Crystal  Case  Method  Remark  Result
bulk GaAs (F-43m) in which 3.7% of the gallium sites are occupied by beryllium (impurity density 8.1×10²⁰ cm⁻³)  neutral dopants in a periodic supercell, undoped r2SCAN lattice parameters  DFT (r2SCAN)  not checked against measurements  computed strain-induced band-gap shift (dopant lattice strain only) 0.083 eV
gaseous WF6  -  ωB97X-D3(BJ)  -  μ 0.00 D
Ti impurity at the Σ9 (114)[1-10] symmetric tilt grain boundary in face-centered cubic Cu  Cu-site substitution in the boundary plane, coverage one solute per 1.08 nm²  DFT (r2SCAN)  this method missed its lab check  ΔE_seg (bulk Cu substitutional reference, negative = exothermic segregation) 0.02 eV
amorphous HfO2 with 6.7×10¹⁴ OH/cm²  reaction C6H11* + H2 → C6H12 + H* at a full inhibitor layer of 3-hexyne (bound by hexyne + H* → C6H11*; 2.5 per nm²), surface cell area 1.19 nm²  ωB97M-V//r2SCAN+rVV10  r2SCAN+rVV10 missed its lab check on layers' densities and losses; a higher saddle may lie on the way; one patch of a glass that a learned potential made  activation barrier relative to the adsorbed state 3.30 eV; ΔE‡ relative to the separated reactants 3.14 eV
polar orthorhombic (Pca21) ZrO2 with Si on 3.12% of the cation sites and uncompensated vacancies on 3.12% of the O sites  stress-free, one quasi-random Zr31SiO62 cell  r2SCAN+rVV10  -  crystallographic density 5.958 g/cc; effective polar phonon frequency 306 1/cm
gas-phase dissociative attachment (e + AlCl2(NH3) → NH3 + AlCl2⁻)  -  PBE0-D3(BJ)//ωB97X-D3(BJ)  not checked against measurements  0 K thermochemical threshold energy -1.03 eV
0.5 ML O(3-fold hollow)/Mo(110)-(2×1)  I atom (bonded to Hf) of intact adsorbed HfI4, at a coverage of 0.89/nm²  r2SCAN on r2SCAN+rVV10 geometries  a charge-transfer final state, so the main line may lie higher  q_Bader(I) with the core hole (hole charge included) 0.04 e; adsorbate Bader electron gain in the core-hole state (overstates charge transfer) 0.75
transition state of the gas-phase ligand exchange MoO2(acac)2 + AlH3 → MoH(O)2(acac) + AlH2(acac)  singlet path; acac: acetylacetonate  ωB97X-D3(BJ)  -  breaking molybdenum–oxygen bond distance 2.12 angstrom; Mayer bond order of the breaking Mo–O bond 0.85; breaking aluminum–hydrogen bond distance 1.97 angstrom; Mayer bond order of the breaking Al–H bond 0.20; interatomic distance R(Mo-H) of the incipient bond 1.73 angstrom; Mayer's bond order for the nascent molybdenum-hydrogen bond 0.76
Ta2O5 in non-crystalline form  reaction Ta-O + H2 → Ta-H + H-O of one molecule with one Ta-O bond, state: before adding the molecule, site: one bond picked for low ETS, r = 1.92 Å, attacked Ta coordination: 5 O, leaving O coordination: 2 Ta at 132° to the bond  r2SCAN+rVV10  a learned potential made the glass  attacked-Ta Bader charge 2.96 e; Bader charge of the leaving oxygen -1.17 e
an O vacancy in amorphous InGaZnO4 (cooled at 270 K/ps)  168-atom sample no. 1  hybrid DFT (HSE06)  a learned potential made the glass; not checked against measurements; the highest saddle's energy is only estimated; corrected for the glass's own relaxation  migration energy for long-range transport measured from the global-minimum site, charge state +2 1.66 eV
aqueous Si-N scission with F⁻ as the etching species (Si(NH2)3-NHCH3 cluster for SiCN)  associative pathway, 3 additional explicit waters, etchant concentration 1 mol/L  PBE0-D3(BJ)/SMD//B3LYP-D4  this method missed its lab check; in ωB97M-V/SMD it lies below a neighboring minimum, so is no barrier from that side  relative Gibbs energy of TS2 (hydrogen transfer, 25 °C, separated reactants as zero) 45.7 kJ mol⁻¹
zircon-type HfSiO4  F_O–B_Si center, charge 0, Cs symmetry, local vibrational mode: the highest of 3  DFT (r2SCAN)  its lab check passed, but had no case like this  isotopic shift Δν in the harmonic approximation (¹⁰B relative to ¹¹B at the B atom of the defect) 41.0 1/cm; Δω_harm (¹⁶O → ¹⁸O at an O site 1.39 Å from the defect B) -7.4 1/cm